DFT results

formula  space group  theory  shear modulus [GPa]  Young's modulus [GPa]
cesium chromium osmium oxide CsCr2OsO6  P63/mcm, no. 193  r2SCAN+U  23  60
intermetallic VPd5  Cmmm, no. 65  GGA-PBEsol  79  210